{"compound": "BN", "space_group": "F-43m", "system": "vacancy of N, in its lowest form at each charge", "method": "DD-r2SCAN", "remark": "not checked against measurements", "transition level above valence band (0/-1) [eV]": 5.19, "pressure coefficient of the transition level's height above the valence band (0/-1) [meV/GPa]": 2, "pressure coefficient of the transition level's depth below the conduction band (0/-1) [meV/GPa]": 2}
{"compound": "H interstitial in an amorphous In-Zn mixed oxide (In:Zn = 1:2 by moles of metal)", "system": "q = -1, H–Zn = 1.66 and 1.72 Å, nearest O at 2.39 Å from H", "method": "r2SCAN", "remark": "a learned potential made the glass; this method's wavenumbers just missed their lab check", "highest harmonic wavenumber of H [cm-1]": 1393, "Bader charge of H [e]": -0.41}
{"compound": "alpha-Al2O3", "space_group": "R-3c", "system": "C on O's site, charge +1, spin 1/2, about C1 symmetry, nucleus: Al with 5 O at 1.87 to 2.02 Å and 1 C at 1.94 Å, 1.94 Å from the atom with the most spin", "method": "r2SCAN on HSE06 geometries", "remark": "this charge is never the stable one", "quadrupole coupling eQVzz/h of ²⁷Al [MHz]": -12.3, "net spin on the atom (in its Voronoi cell) [electrons]": -0.003}
{"compound": "hydroxylated anatase TiO2(001), with 4.7 terminal OH per nm², after adsorbing 0.8 HF per nm²", "system": "1.28 nm² cell", "method": "r2SCAN+rVV10", "remark": "a rebuilt layer, which a real surface needn't reach; from a provisional projection", "mean ICOHP of the intact back bonds to O before the modification (surface Ti bonded to 1 F of the added atoms) [eV]": -4.07, "mean ICOHP of the intact back bonds to O after the modification (surface Ti bonded to 1 F of the added atoms) [eV]": -3.97}
{"compound": "gaseous GaH2(OSiMe3)", "system": "name: dihydrido(trimethylsiloxo)gallium", "method": "B2GP-PLYP-D3(BJ)//ωB97X-D3(BJ)", "remark": "not checked against measurements", "vertical ionization energy [eV]": 9.94, "adiabatic ionization energy [eV]": 8.90, "adiabatic electron affinity [eV]": 0.36, "anion vertical detachment energy [eV]": 1.40}
{"compound": "unsupported 5-cation-layer (111) slab cleaved from ferroelectric o-ZrO2 (Pca21)", "system": "c as the polar axis, uptake of 1 HF per surface in a 46 Å² cell", "method": "r2SCAN on r2SCAN+rVV10 geometries", "remark": "not checked against measurements; it may have no barrier to the lower form; sensitive to the arrangement of H; only metastable", "vacuum level at the polarization's positive face minus that at its negative face [eV]": -1.49}
{"compound": "a free-standing (-111) film of 5 cation layers cut from monoclinic (P21/c) HfO2", "system": "with 1 HCl taken up on each face per 44 Å² cell", "method": "PBEsol on r2SCAN+rVV10 geometries", "remark": "not checked against measurements; sensitive to the arrangement of H", "magnitude of the difference between its faces' vacuum levels [eV]": 0.00}
{"compound": "reduced-density amorphous InGaZnO4 (ρ = 5.24 g cm⁻³)", "system": "O atom (neighbours Ga at 1.81 Å (which has 4 O), Zn at 1.91 Å (4 O), In at 2.13 Å (5 O); 2.66 Å from the defect) at interstitial H (charge -1; as H on metal; nearest metals In at 1.8 Å, Zn at 2.7 Å, Zn at 2.7 Å, Ga at 2.9 Å and Ga at 3.3 Å)", "method": "HSE06 on r2SCAN geometries", "remark": "such values missed their lab check; a learned potential made the glass; usually not the lowest form at this charge", "quadrupole coupling C_Q of ¹⁷O [MHz]": 4.91, "field-gradient asymmetry η": 0.70}